Compound	Space group	Functional	Remark	Room-temperature resistivity [μΩ cm]
Y$_3$TaN$_4$	Cmmm	DFT (PBEsol)	-	22
SrSn	Cmcm	DFT (r2SCAN)	-	45
Y2NiMg	P4/mmm	DFT (r2SCAN)	doubtful	24
SrZn$_2$Al$_2$	I4/mmm	DFT (r2SCAN)	-	11